Calculated properties

## bare Cu2O(111), reaction Cu* + Ga(CH3)3(g) → [1 Ga in Cu's place, with 2 CH3 adsorbed]* + Cu(CH3)(g) at a top Cu atom (originally bonded to 1 O), 1.24 nm² cell
r2SCAN+rVV10 results
remark: not checked against measurements
calculated reaction energy of the conversion reaction: 0.20 eV

## bare rutile TiO2(110), reaction Ti* + 2 B(CH3)3(g) → [2 B in Ti's place, with 2 CH3 adsorbed]* + Ti(CH3)4(g) at a top Ti atom (originally bonded to 5 O), 1.15 nm² cell
rev-vdW-DF2//r2SCAN+rVV10 results
remark: not checked against measurements; a state may be metastable; sensitive to the slab's thickness
calculated reaction energy of the conversion reaction: 2.68 eV

## clean hexagonal La₂O₃(0001) surface, reaction La* + TaCl5(g) → [1 Ta in La's place, with 2 Cl adsorbed]* + LaCl3(g) at a top La atom (originally bonded to 6 O), 1.20 nm² slab cell
r2SCAN+rVV10 results
remark: not checked against measurements
calculated reaction energy of the conversion reaction: -3.33 eV

## clean m-ZrO₂(-111), reaction Zr* + 2 In(CH3)3(g) → [2 In in Zr's place, with 2 CH3 adsorbed]* + Zr(CH3)4(g) at a top Zr atom (originally bonded to 6 O), 1.33 nm² slab cell
r2SCAN+rVV10 results
remark: not checked against measurements; a state may be metastable
calculated reaction energy of the conversion reaction: 2.56 eV

## bare Cr₂O₃(01-12) surface, reaction Cr* + MoF6(g) → [1 Mo in Cr's place, with 3 F adsorbed]* + CrF3(g) at a top Cr atom (originally bonded to 5 O), 1.32 nm² slab cell
RPBE//r2SCAN+rVV10 results
remark: not checked against measurements
calculated reaction energy of the conversion reaction: -0.65 eV

## bare CoO(100), reaction Co* + BF3(g) → [1 B in Co's place, with 1 F adsorbed]* + CoF2(g) at a top Co atom (originally bonded to 5 O), 1.42 nm² cell
rev-vdW-DF2//r2SCAN+rVV10 results
remark: not checked against measurements; its electronic state is in doubt
calculated reaction energy of the conversion reaction: 1.24 eV

## clean (111) surface of bixbyite Y₂O₃, reaction Y* + GaCl3(g) → [1 Ga in Y's place]* + YCl3(g) at a top Y atom (originally bonded to 5 O), 1.94 nm² slab cell
rev-vdW-DF2//r2SCAN+rVV10 results
remark: not checked against measurements
calculated reaction energy of the conversion reaction: 1.75 eV